With r2SCAN with spin–orbit coupling, we obtain for ScNiSn (#189) (r2SCAN-relaxed structure) a ρ₀λ product along a (constant mean free path approximation) of 161 ×10⁻¹⁶ Ω m², a ρ₀λ product along c (constant mean free path approximation) of 10.0 ×10⁻¹⁶ Ω m² and a resistivity × mean free path (constant MFP, based on direction-averaged conductivity) of 26.8 ×10⁻¹⁶ Ω m². Calculations on SiF on Mo(111) with optB88-vdW//rev-vdW-DF2 (remark: the same calculation in rev-vdW-DF2 missed its lab check; some starts fell apart, so it may be short-lived) yield a formation energy E_f with respect to gaseous HF, SiH4 and H2 of -2.78 eV. With r2SCAN with semicore states, we obtain for a Zn atom (bonded to 4 O at 1.87 to 2.05 Å) in a-In–Ga–Zn–O with cation ratio In:Ga:Zn = 3:1:2 (sample 6, generated by quenching, no defect introduced) (remark: such values missed their lab check; a learned potential made the glass) a ⁶⁷Zn NMR quadrupolar coupling parameter C_Q of -25.8 MHz. Calculations on Bi-substituted Rh(111) with 25% Bi in the first atomic layer with PBEsol (remark: the added element's arrangement is assumed) yield a vacuum work function of 4.29 eV. With r2SCAN, we obtain for an O atom (bonded to 3 Ga; 2.55 Å from the defect) at interstitial H (charge +1; as a hydroxyl; nearest metals Ga at 2.4 Å, Ga at 2.6 Å, Ga at 2.6 Å, Ga at 3.1 Å and Ga at 3.4 Å) in amorphous Ga2O3 (remark: such values missed their lab check; a learned potential made the glass; includes a lasting rearrangement of the glass) a ¹⁷O QCC (C_Q) of 5.11 MHz and a η_Q of 0.40. Calculations on the sodium–phosphorus neutral-atom pair in isolation (lowest state found, referenced to the free atoms) with scalar-relativistic Hartree-Fock (remark: not checked against measurements) yield a potential energy of interaction with the atoms 2.4 Å apart of -0.080 eV. Calculations on the reaction HMe-amd* → Me-amd* + H* on Al/Ir-terminated IrAl(110) (HMe-amd: N,N'-dimethylacetamidine, Me-amd: N,N'-dimethylacetamidinate) with r2SCAN+rVV10//rev-vdW-DF2 (remark: the same calculation in rev-vdW-DF2 missed its lab check) yield an activation energy from the adsorbed reactant of 0.41 eV and an energy of the activated complex relative to the reactant in the gas phase of -1.42 eV. With r2SCAN+rVV10, we obtain for single Zr atom on freestanding pristine monolayer 1T-SnS2 (at its final position after adsorption) (remark: this method missed its lab check) a distance of the atom from the monolayer mid-plane of 2.50 Å. With r2SCAN+rVV10, we obtain for MoCl5 adsorbed on dehydrated surface of amorphous SiO2 bearing strained, exposed Si centers and 1.4 free OH groups per square nanometer (supercell area of 1.45 nm²) (remark: one patch of a glass that a learned potential made; the slab has a lower form) a difference in cell dipole moment, after minus before adsorption (positive if its positive end points outward) of 0.17 e Å, a zero-point correction to the adsorption energy, ΔE_ZPE of 0.03 eV and a ΔS_ads^harm at 250 °C, 1 bar of -197 J/(mol K). With harmonic transition-state theory on optB88-vdW//rev-vdW-DF2, we obtain for the reaction AlH(CH3)F* → AlHF* + CH3* on Al-terminated γ-TiAl(110) (remark: the same calculation in rev-vdW-DF2 missed its lab check on barriers) a log10 k_fwd (s⁻¹) at 200 °C of 4.4, a log10 k_fwd (s⁻¹) at 300 °C of 5.9, a log10 k_fwd (s⁻¹) at 400 °C of 7.0, a log10 of the backward rate constant in site⁻¹ s⁻¹ at 300 °C and unit coverages of 9.2 and a log10 of the reaction probability per gas-surface collision at 300 °C of 0.0. Calculations on the gas-phase dissociative ionization e⁻ + SiF3(OAc) → SiF3⁺ + OAc + 2 e⁻ with B2GP-PLYP-D3(BJ)//ωB97X-D3(BJ) (remark: not checked against measurements) yield a thermodynamic threshold (T = 0 K) of 14.44 eV. With r2SCAN+rVV10, we obtain for the coincidence interface of Cu(111) with two sheets of graphene (12:13 surface unit cell match, twist angle 16.1°, graphene strain -1.5% and -1.5%) (remark: the same calculation in r2SCAN missed its lab check; an idealized interface) an interfacial adhesion energy of 0.49 J/m². Calculations on gas-phase silyl group transfer between Ga(CH3)3 and SiH4 producing Ga(SiH3)(CH3)2 and CH4 with CCSD(T)//ωB97X-D3(BJ) (remark: not checked against measurements) yield a ΔH_r(T = 298 K) of -21.6 kJ/mol. Calculations on a parallel bilayer of ZrSe2 in AbC AbC stacking (sites lettered from the bottom, anions in capitals) with optB86b-vdW (remark: not checked against measurements) yield an interlayer C-mode frequency (rigid-layer approximation) of 18.3 cm⁻¹ and a layer-breathing mode (LBM) frequency for rigid layers of 33.9 cm⁻¹. With r2SCAN, we obtain for Ru at an interstitial site (Ru_i) in m-HfO2 (net spin moment: 0 μB for charge 0, 1 μB for charge -1, metastable defect configuration for charge 0) (remark: a lower electronic state was found; one charge is never the lowest (negative U); the host also self-traps holes; such barriers missed their lab check, and real ones can be far lower) a classical hole-capture energy barrier from the crossing of the configuration-coordinate curves, initial charge -1 of 1.72 eV. With HSE06 (partly with r2SCAN force constants) + T-matrix and Boltzmann transport, we obtain for W on Si's site in diamond cubic Si (Fd-3m) (neutral, 2 unpaired electrons, 1e20 defects/cm³, 300 K, relaxation-time approximation) (remark: the same calculation in r2SCAN missed its lab check; leaves out scattering by the defect's spin or reorientation; from a small supercell, whose images affect the defect strongly) a phonon frequency at 50% cumulative lattice thermal conductivity of 3.0 THz and a cutoff phonon mean free path for 50% accumulation of κ_lat of 98 nm. Calculations on Ni5Al3 (Cmmm) (0.2 at.% excess Ni, with the a axis shorter than b) with PBEsol + dilute-defect thermodynamics (remark: the same calculation in r2SCAN missed its lab check on diffusion in compounds; a lower path may exist; a lower form of the defect may exist) yield an apparent b-axis diffusion activation energy at 300 °C, Ni antisite–vacancy complex mechanism, formation plus migration of 3.33 eV. With ωB97M-V/SMD//B3LYP-D4, we obtain for H2F3⁻-induced Si–H bond rupture in SiH(SiH3)2-H (a molecular model of silicon) in aqueous media (3 additional explicit water molecules, 1 M etchant, associative mechanism) (remark: this method missed its lab check) a ΔG‡ component at 25 °C from the electronic energy in vacuum of 4.7 kJ/mol, a continuum solvation correction ΔΔG_solv to the free-energy barrier at 25 °C of 27.3 kJ/mol, a zero-point component ΔE_ZPE of the Gibbs activation energy at 25 °C of -1.9 kJ/mol, a ΔH_therm contribution to ΔG‡(25 °C) of -0.2 kJ/mol and an entropic contribution (−TΔS‡) to the Gibbs free energy of activation at 25 °C of 50.6 kJ/mol. With PBEsol on HSE06 geometries, we obtain for Mg on the Si site (Mg_Si) in β-Si3N4 (charge 0, spin 1, about Cs symmetry, nucleus: Mg with 4 N at 1.91 to 2.02 Å, part of the defect, 1.98 Å from the atom with the most spin) (remark: the isotropic part lacks core polarization) an isotropic HFCC of magnesium-25 of 2.00 MHz and a ²⁵Mg axial hyperfine parameter b (A∥ = a + 2b) of -0.05 MHz. With HSE06 ΔSCF on r2SCAN+rVV10 geometries, we obtain for a surface Al atom (bonded to 3 O, and to C of the adsorbate; 0.4 Å above the adsorbate-free surface's top heavy atom) beside intact adsorbed GaEt3 on clean α-Al2O3(0001) surface (surface concentration Γ = 0.73 nm⁻²) (remark: its lab check passed, but had no case like this; at best metastable, as a reacted form is lower) an Al 2p3/2 binding energy shift relative to the substrate peak of -0.27 eV. Calculations on Ag2BiO3 (#52) (r2SCAN-relaxed structure, a < b < c) with LAK + Boltzmann transport with a constant mean free path (remark: not checked against measurements; its Fermi surface is small, so slight doping could change this greatly) yield a three-axis average of the transverse orbital MR at a field-mean free path product of 100 T nm of 6.9 %, a three-axis average of the transverse orbital MR at a field-mean free path product of 1000 T nm of 170 %, a longitudinal Lorentz-force magnetoresistance Δρ/ρ_0 (three-axis mean, B × mean free path = 100 T nm) of 4.2 % and a longitudinal Lorentz-force magnetoresistance Δρ/ρ_0 (three-axis mean, B × mean free path = 1000 T nm) of 44 %. Calculations on an O atom (bonded to 1 In and 2 Ga; 3.85 Å from the defect) at an O vacancy holding one H (charge +1; as H on metal; the missing O was bonded to 2 Ga and 2 Zn; nearest metals Ga at 1.8 Å, Ga at 1.9 Å, Zn at 2.6 Å, Zn at 3.3 Å and Zn at 3.6 Å) in low-density amorphous InGaZnO4 (5.24 g/cm³) with r2SCAN (remark: such values missed their lab check; a learned potential made the glass) yield a ¹⁷O QCC (C_Q) of 5.11 MHz and a η_Q of 0.18. With PBEsol, we obtain for Th at the coincidence-lattice interface between Ir(111) and Si-terminated 3C-SiC(111) (1 solute per 0.77 nm², 4:3 surface unit cell match, twist angle 30°, SiC strain 1.9% and 1.9%) (remark: the same calculation in r2SCAN missed its lab check; an idealized interface, with no sites tried inside the SiC; the conductor would break within itself first) a Rice-Wang change in cleavage work per impurity atom (negative when embrittling), impurity left on the Ir side of the cleaved interface of -2.43 eV. With r2SCAN with HSE06 band edges, we obtain for As at an interstitial site (As_i) in rhombohedral BaTiO3 (remark: a lower state may be missing) a most positive thermodynamically stable charge state of 5 e and a lower limit of the stable charge states of -1 e. Calculations on CH3C(O)CHCC(a) → CH2C(O)CHCC(a) + H(a) on the Si-terminated (111) face of CoSi2 with harmonic transition-state theory on RPBE//rev-vdW-DF2 (remark: the surface itself rearranges) yield a log10 k_fwd (s⁻¹) at 200 °C of -4.4, a log10 k_fwd (s⁻¹) at 300 °C of -1.5 and a log10 k_fwd (s⁻¹) at 400 °C of 0.6. With rev-vdW-DF2//r2SCAN+rVV10, we obtain for SiH4 on fluorinated monoclinic ZrO2(-111) with 18.0 F/nm² (non-dissociative adsorption, θ = 0.75 nm⁻²) (remark: not checked against measurements; the surface is metastable, as it has a lower form) a binding energy to the surface (negative if bound) of -0.23 eV. Calculations on the reaction CH3O3S* → CH3O2S* + O* at a full inhibitor layer of methanesulfonic acid (bound by MeSO3H → CH3SO3* + ½ H2; 5.7 per nm²) on bare ruthenium(0001) (supercell area of 1.57 nm²) with RPBE//r2SCAN+rVV10 (remark: r2SCAN+rVV10 missed its lab check on layers' densities and losses; the products may lie far above their lowest places) yield a reaction energy with products adsorbed of 1.35 eV. With ωB97X-D3(BJ), we obtain for gaseous Hf(OH)3⁺ (singlet, cation of: trihydroxohafnium) a centre-to-ligand Hf–O distance of 1.876 Å and a bond angle ∠(O–Hf–O) of 114 degrees. Calculations on Au_Se defect in a free-standing 2H-MoSe2 monolayer with HSE06 (remark: such values missed their lab check) yield a trap level E_t − E_v (1+/0) of 0.70 eV, a donor ionization energy (1+/0) of 1.28 eV, a (+1/0) charge transition level relative to the vacuum level of -5.02 eV, an acceptor ionization energy (0/1-) of 1.50 eV, a trap depth E_c − E_t (0/1-) of 0.47 eV and a (0/-1) charge transition level relative to the vacuum level of -4.22 eV. Calculations on orthorhombic antipolar HfO2 (space group No. 61, Pbca) containing silicon on 6.25% of its cation sites (in-plane cell vectors of the polar phase's (001) plane scaled by +1% biaxial strain, own orientation of lowest energy, one special quasi-random Hf30Si2O64 cell) with r2SCAN+rVV10 yield an effective number of nearest neighbors of Si of 4.3, a mean bond distance of Si to its bonded neighbours of 1.726 Å, an effective number of nearest neighbors of Hf of 6.7, a mean bond distance of Hf to its bonded neighbours of 2.138 Å, an effective number of nearest neighbors of O of 3.1 and a mean bond distance of O to its bonded neighbours of 2.087 Å. With r2SCAN+rVV10, we obtain for a surface Al atom (bonded to 9 Al, and to Cl of the adsorbate; 0.2 Å above the adsorbate-free surface's top heavy atom; one of 2 alike) beside intact adsorbed SiH2Cl2 on clean (111) surface of aluminum (surface concentration Γ = 0.91 nm⁻²) (remark: partly dissociated, with a bond stretched by over 18%; at best metastable, as a reacted form is lower) a minimum Al–Al bond length of 2.80 Å, a d_max(Al–Al) of 2.99 Å and a d(Al–Cl_ads) of 2.34 Å. Calculations on the reaction SeO(OH)2(g) + e⁻ → Se(OH)2⁺(g) + O(g) + 2e⁻ with CCSD(T)//ωB97X-D3(BJ) (remark: not checked against measurements) yield a thermodynamic threshold (T = 0 K) of 12.96 eV.